DFT results

Cr2Pd3Pt3 [Fmmm] was studied in HSE06 (remark: doubtful: it includes the strain energy of another functional's geometry), where its energy relative to the composition-weighted average of CrPt$_{3}$ and CrPd$_{3}$ in their Pm$\bar{3}$m forms equals -26.73 meV per atom.
tetragonal PtPd$_{5}$Cr$_{2}$ [I4/mmm] was studied in r2SCAN-L (remark: not the ground state; doubtful: it includes the strain energy of another functional's geometry), where its energy relative to the composition-weighted average of CrPt$_{3}$ and CrPd$_{3}$ in their Pm$\bar{3}$m forms equals -8.291 meV per atom.